Calculations on BaSr2TiO5 (barium strontium titanium oxide) (space group Immm, No. 71) with DFT-r2SCAN yield a shear modulus of 61.1 GPa, a Young's modulus of 156 GPa, a Poisson ratio (ν) of 0.28, a volumetric mass density of 5.37 g/cm³, a bulk modulus of 116 GPa and a universal elastic anisotropy (AU) of 0.52. With DFT-r2SCAN, we obtain for Tm2CdS4 (space group Fd-3m) a shear modulus of 25.7 GPa, a Young's modulus of 68.8 GPa, a Poisson ratio (ν) of 0.34, a volumetric mass density of 5.60 g/cm³, a bulk modulus of 71.6 GPa and a universal elastic anisotropy (AU) of 0.55. When Tm2CdS4 (Fd-3m) is measured, the density is 5.64 g/cm³ (spinel, X-ray density). Calculations on La2CoRuGe2 (lanthanum cobalt ruthenium germanide) (space group P-4m2, No. 115) with DFT-r2SCAN yield a shear modulus of 37.3 GPa, a Young's modulus of 94.2 GPa, a Poisson ratio (ν) of 0.26, a volumetric mass density of 7.57 g/cm³, a bulk modulus of 61.7 GPa and a universal elastic anisotropy (AU) of 1.8. Calculations on YTeI (space group Pmmn, No. 59) with r2SCAN+rVV10 yield a shear modulus of 14.4 GPa, a Young's modulus of 35.3 GPa, a Poisson ratio (ν) of 0.23, a volumetric mass density of 4.99 g/cm³, a bulk modulus of 18.1 GPa and a universal elastic anisotropy (AU) of 2.1. With r2SCAN+rVV10, we obtain for PrAl3Br12 (praseodymium aluminum bromide) (space group P3121, No. 152) a shear modulus of 4.8 GPa, a Young's modulus of 12.4 GPa, a Poisson ratio (ν) of 0.29, a volumetric mass density of 3.49 g/cm³, a bulk modulus of 9.6 GPa and a universal elastic anisotropy (AU) of 0.42. Calculations on GdCoGe (gadolinium cobalt germanide) (space group Pnma, No. 62) with DFT-r2SCAN yield a shear modulus of 59.0 GPa, a Young's modulus of 142 GPa, a Poisson ratio (ν) of 0.20, a volumetric mass density of 8.75 g/cm³, a bulk modulus of 77.4 GPa and a universal elastic anisotropy (AU) of 0.74. With DFT-r2SCAN, we obtain for LiKN2H4S2O6 (space group P21, No. 4) a shear modulus of 13.7 GPa, a Young's modulus of 34.8 GPa, a Poisson ratio (ν) of 0.27, a volumetric mass density of 2.12 g/cm³, a bulk modulus of 24.5 GPa and a universal elastic anisotropy (AU) of 0.12. Calculations on Sn2O(CN2) (space group Pccn) with DFT-r2SCAN yield a shear modulus of 19.7 GPa, a Young's modulus of 47.1 GPa, a Poisson ratio (ν) of 0.20, a volumetric mass density of 4.75 g/cm³, a bulk modulus of 22.4 GPa and a universal elastic anisotropy (AU) of 1.8. Calculations on Bi2YO4Br (space group P4/mmm, No. 123) with DFT-r2SCAN yield a shear modulus of 41.7 GPa, a Young's modulus of 106 GPa, a Poisson ratio (ν) of 0.26, a volumetric mass density of 7.76 g/cm³, a bulk modulus of 66.4 GPa and a universal elastic anisotropy (AU) of 1.6. Calculations on Ti10CuSb5 (titanium copper antimonide) (space group I422, No. 97) with DFT-r2SCAN yield a shear modulus of 69.2 GPa, a Young's modulus of 176 GPa, a Poisson ratio (ν) of 0.27, a volumetric mass density of 6.68 g/cm³, a bulk modulus of 127 GPa and a universal elastic anisotropy (AU) of 0.16. Calculations on C11H10N2O5 (space group P-1) with r2SCAN+rVV10 yield a shear modulus of 5.5 GPa, a Young's modulus of 14.7 GPa, a Poisson ratio (ν) of 0.33, a volumetric mass density of 1.60 g/cm³, a bulk modulus of 14.0 GPa and a universal elastic anisotropy (AU) of 3.5. With DFT-r2SCAN, we obtain for NaCN2H (space group Pbcm, No. 57) a shear modulus of 16.5 GPa, a Young's modulus of 41.9 GPa, a Poisson ratio (ν) of 0.27, a volumetric mass density of 1.84 g/cm³, a bulk modulus of 28.5 GPa and a universal elastic anisotropy (AU) of 0.56.